Calculated properties

With DFT (r2SCAN), we obtain for a metal with a share of the trapped electrons at an O vacancy (charge 0) in amorphous In-Ga-Zn oxide (In:Ga:Zn = 5:1:6) (remark: such values missed their lab check, which had only other elements; a learned potential made the glass; some sites may ionize in a larger cell; some sites include a lasting rearrangement of the glass) a ¹¹⁵In C_Q magnitude (mean of 15 In sites) of 243 MHz, an unsigned quadrupolar coupling C_Q of the ¹¹⁵In nucleus, lowest value among 15 sites where the species is In of 79 MHz, a ¹¹⁵In quadrupole coupling e²qQ/h (C_Q), largest magnitude among 15 sites occupied by In of 351 MHz, a site-to-site variation in the absolute ¹¹⁵In quadrupole coupling constant C_Q (1σ, 15 indium sites) of 74 MHz, an unsigned ¹¹⁵In QCC (C_Q), avg. of the 8 sites with In–O CN of 3 of 246 MHz and an unsigned ¹¹⁵In QCC (C_Q), avg. of the 6 sites with In–O CN of 4 of 237 MHz.
With DFT (r2SCAN), we obtain for the nearest metal to an H on metal at interstitial H (charge -1) in a-InGaO (In:Ga = 1:1) (remark: such values missed their lab check, which had only other elements; a learned potential made the glass; some sites include a lasting rearrangement of the glass; most sites probably have a lower form) a ¹¹⁵In C_Q magnitude (mean of 6 In sites) of 265 MHz, an unsigned quadrupolar coupling C_Q of the ¹¹⁵In nucleus, lowest value among 6 sites where the species is In of 174 MHz, a ¹¹⁵In quadrupole coupling e²qQ/h (C_Q), largest magnitude among 6 sites occupied by In of 406 MHz and a site-to-site variation in the absolute ¹¹⁵In quadrupole coupling constant C_Q (1σ, 6 indium sites) of 93 MHz.
With DFT (r2SCAN), we obtain for the nearest metal to an H on metal at interstitial H (charge -1) in low-density amorphous InGaZnO4 (5.24 g/cm³) (remark: such values missed their lab check, which had only other elements; a learned potential made the glass; some sites include a lasting rearrangement of the glass; most sites probably have a lower form) a ¹¹⁵In C_Q magnitude (mean of 10 In sites) of 294 MHz, an unsigned quadrupolar coupling C_Q of the ¹¹⁵In nucleus, lowest value among 10 sites where the species is In of 199 MHz, a ¹¹⁵In quadrupole coupling e²qQ/h (C_Q), largest magnitude among 10 sites occupied by In of 454 MHz, a site-to-site variation in the absolute ¹¹⁵In quadrupole coupling constant C_Q (1σ, 10 indium sites) of 90 MHz, a size of the quadrupole coupling C_Q of ¹¹⁵In (mean over the 5 sites where it's bonded to 4 O and 1 H) of 325 MHz and a size of the quadrupole coupling C_Q of ¹¹⁵In (mean over the 5 sites where it's bonded to 5 O and 1 H) of 262 MHz.
With LAK on r2SCAN geometries, we obtain for the metal atom (of those within 4 Å) whose 1s level changes most at interstitial H (charge +1) in amorphous 2:1:2 indium-gallium-zinc oxide (remark: such values missed their lab check, which had only other elements; a learned potential made the glass; some sites include a lasting rearrangement of the glass) a ¹¹⁵In C_Q magnitude (mean of 6 In sites) of 211 MHz, an unsigned quadrupolar coupling C_Q of the ¹¹⁵In nucleus, lowest value among 6 sites where the species is In of 133 MHz, a ¹¹⁵In quadrupole coupling e²qQ/h (C_Q), largest magnitude among 6 sites occupied by In of 334 MHz, a site-to-site variation in the absolute ¹¹⁵In quadrupole coupling constant C_Q (1σ, 6 indium sites) of 82 MHz, an unsigned ¹¹⁵In QCC (C_Q), avg. of the 3 sites with In–O CN of 5 of 261 MHz and an unsigned ¹¹⁵In QCC (C_Q), avg. of the 3 sites with In–O CN of 6 of 161 MHz.
With DFT (r2SCAN), we obtain for a metal with a share of the trapped electrons at an O vacancy holding one H (charge -1; with two electrons trapped on metals) in amorphous 2:3:1 indium-gallium-zinc oxide (remark: such values missed their lab check, which had only other elements; a learned potential made the glass; most sites may ionize in a larger cell; some sites include a lasting rearrangement of the glass; most sites are probably less stable than at charge +1) a ¹¹⁵In C_Q magnitude (mean of 5 In sites) of 215 MHz, an unsigned quadrupolar coupling C_Q of the ¹¹⁵In nucleus, lowest value among 5 sites where the species is In of 95 MHz, a ¹¹⁵In quadrupole coupling e²qQ/h (C_Q), largest magnitude among 5 sites occupied by In of 344 MHz and a site-to-site variation in the absolute ¹¹⁵In quadrupole coupling constant C_Q (1σ, 5 indium sites) of 91 MHz.
Calculations on the nearest metal to an H on metal at an O vacancy holding one H (charge -1; with two electrons trapped on metals) in amorphous 10:1:1 indium-gallium-zinc oxide with DFT (r2SCAN) (remark: such values missed their lab check, which had only other elements; a learned potential made the glass; most sites may ionize in a larger cell; some sites include a lasting rearrangement of the glass; most sites are probably less stable than at charge +1) yield a ¹¹⁵In C_Q magnitude (mean of 7 In sites) of 208 MHz, an unsigned quadrupolar coupling C_Q of the ¹¹⁵In nucleus, lowest value among 7 sites where the species is In of 119 MHz, a ¹¹⁵In quadrupole coupling e²qQ/h (C_Q), largest magnitude among 7 sites occupied by In of 303 MHz and a site-to-site variation in the absolute ¹¹⁵In quadrupole coupling constant C_Q (1σ, 7 indium sites) of 73 MHz.
With HSE06 on r2SCAN geometries, we obtain for a metal with a share of the trapped electrons at an O vacancy holding one H (charge -1; with two electrons trapped on metals) in a-InZnO (In:Zn = 1:2) (remark: such values missed their lab check, which had only other elements; a learned potential made the glass; most sites may ionize in a larger cell; most sites are probably less stable than at charge +1) a ¹¹⁵In C_Q magnitude (mean of 7 In sites) of 271 MHz, an unsigned quadrupolar coupling C_Q of the ¹¹⁵In nucleus, lowest value among 7 sites where the species is In of 226 MHz, a ¹¹⁵In quadrupole coupling e²qQ/h (C_Q), largest magnitude among 7 sites occupied by In of 298 MHz and a site-to-site variation in the absolute ¹¹⁵In quadrupole coupling constant C_Q (1σ, 7 indium sites) of 25 MHz.
Calculations on the metal atom (of those within 4 Å) whose 1s level changes most at interstitial H (charge +1) in amorphous 1:1:4 indium-gallium-zinc oxide with HSE06 on r2SCAN geometries (remark: such values missed their lab check, which had only other elements; a learned potential made the glass; most sites include a lasting rearrangement of the glass) yield a ¹¹⁵In C_Q magnitude (mean of 4 In sites) of 287 MHz, an unsigned quadrupolar coupling C_Q of the ¹¹⁵In nucleus, lowest value among 4 sites where the species is In of 228 MHz, a ¹¹⁵In quadrupole coupling e²qQ/h (C_Q), largest magnitude among 4 sites occupied by In of 379 MHz and a site-to-site variation in the absolute ¹¹⁵In quadrupole coupling constant C_Q (1σ, 4 indium sites) of 67 MHz.
With HSE06 on r2SCAN geometries, we obtain for the nearest metal to an H on metal at an O vacancy holding one H (charge +1) in amorphous In-Zn oxide (In:Zn = 5:1) (remark: such values missed their lab check, which had only other elements; a learned potential made the glass) a ¹¹⁵In C_Q magnitude (mean of 4 In sites) of 179 MHz, an unsigned quadrupolar coupling C_Q of the ¹¹⁵In nucleus, lowest value among 4 sites where the species is In of 151 MHz, a ¹¹⁵In quadrupole coupling e²qQ/h (C_Q), largest magnitude among 4 sites occupied by In of 203 MHz and a site-to-site variation in the absolute ¹¹⁵In quadrupole coupling constant C_Q (1σ, 4 indium sites) of 26 MHz.
Calculations on a metal with a share of the trapped electrons at interstitial H (charge -1; with two electrons trapped on metals) in amorphous 4:1:1 indium-gallium-zinc oxide with LAK on r2SCAN geometries (remark: such values missed their lab check, which had only other elements; a learned potential made the glass; some sites may ionize in a larger cell; some sites aren't minima in HSE06; most sites include a lasting rearrangement of the glass; most sites are probably less stable than at charge +1) yield an unsigned ¹¹⁵In QCC (C_Q), avg. of the 4 sites with In–O CN of 5 of 271 MHz.
Calculations on a metal with a share of the trapped electrons at an O vacancy (charge 0) in amorphous In-Ga-Zn oxide (In:Ga:Zn = 1:3:2) with DFT (r2SCAN) (remark: such values missed their lab check, which had only other elements; a learned potential made the glass) yield a ¹¹⁵In C_Q magnitude (mean of 7 In sites) of 282 MHz, an unsigned quadrupolar coupling C_Q of the ¹¹⁵In nucleus, lowest value among 7 sites where the species is In of 167 MHz, a ¹¹⁵In quadrupole coupling e²qQ/h (C_Q), largest magnitude among 7 sites occupied by In of 386 MHz and a site-to-site variation in the absolute ¹¹⁵In quadrupole coupling constant C_Q (1σ, 7 indium sites) of 77 MHz.
Calculations on a metal with a share of the trapped electrons at interstitial H (charge -1; with two electrons trapped on metals) in a-In2O3 with HSE06 on r2SCAN geometries (remark: such values missed their lab check, which had only other elements; a learned potential made the glass; most sites may ionize in a larger cell; some sites aren't minima in HSE06; most sites include a lasting rearrangement of the glass; most sites are probably less stable than at charge +1) yield an unsigned ¹¹⁵In QCC (C_Q), avg. of the 5 sites with In–O CN of 5 of 176 MHz.
Calculations on a metal with a share of the trapped electrons at an O vacancy (charge 0) in a-InZnO (In:Zn = 1:1) with HSE06 on r2SCAN geometries (remark: such values missed their lab check, which had only other elements; a learned potential made the glass; some sites may ionize in a larger cell; some sites aren't minima in HSE06; some sites include a lasting rearrangement of the glass) yield an unsigned ¹¹⁵In QCC (C_Q), avg. of the 4 sites with In–O CN of 5 of 194 MHz.
With HSE06 on r2SCAN geometries, we obtain for the nearest metal to an H on metal at interstitial H (charge -1) in a-InGaO (In:Ga = 2:1) (remark: such values missed their lab check, which had only other elements; a learned potential made the glass; some sites include a lasting rearrangement of the glass; most sites probably have a lower form) a ¹¹⁵In C_Q magnitude (mean of 6 In sites) of 233 MHz, an unsigned quadrupolar coupling C_Q of the ¹¹⁵In nucleus, lowest value among 6 sites where the species is In of 126 MHz, a ¹¹⁵In quadrupole coupling e²qQ/h (C_Q), largest magnitude among 6 sites occupied by In of 401 MHz and a site-to-site variation in the absolute ¹¹⁵In quadrupole coupling constant C_Q (1σ, 6 indium sites) of 105 MHz.
Calculations on a metal with a share of the trapped electrons at interstitial H (charge -1; with two electrons trapped on metals) in a-InZnO (In:Zn = 2:1) with DFT (r2SCAN) (remark: such values missed their lab check, which had only other elements; a learned potential made the glass; most sites may ionize in a larger cell; some sites aren't minima in HSE06; most sites include a lasting rearrangement of the glass; most sites are probably less stable than at charge +1) yield an unsigned ¹¹⁵In QCC (C_Q), avg. of the 4 sites with In–O CN of 5 of 132 MHz.
Calculations on a metal with a share of the trapped electrons at interstitial H (charge -1; with two electrons trapped on metals) in amorphous 2:2:1 indium-gallium-zinc oxide with LAK on r2SCAN geometries (remark: such values missed their lab check, which had only other elements; a learned potential made the glass; some sites may ionize in a larger cell; some sites aren't minima in HSE06; some sites include a lasting rearrangement of the glass; most sites are probably less stable than at charge +1) yield a ¹¹⁵In C_Q magnitude (mean of 39 In sites) of 269 MHz, an unsigned quadrupolar coupling C_Q of the ¹¹⁵In nucleus, lowest value among 39 sites where the species is In of 106 MHz, a ¹¹⁵In quadrupole coupling e²qQ/h (C_Q), largest magnitude among 39 sites occupied by In of 481 MHz, a site-to-site variation in the absolute ¹¹⁵In quadrupole coupling constant C_Q (1σ, 39 indium sites) of 83 MHz, an unsigned ¹¹⁵In QCC (C_Q), avg. of the 10 sites with In–O CN of 3 of 315 MHz and an unsigned ¹¹⁵In QCC (C_Q), avg. of the 18 sites with In–O CN of 4 of 269 MHz.